Computed values

ordered ZnSn0.5Ge0.5P2 (No. 5), C2 order by r2SCAN meta-GGA => harmonic average of the effective mass of holes over crystal directions 0.221 m0, energy relative to the ordered I-4 structure 3.605 meV/atom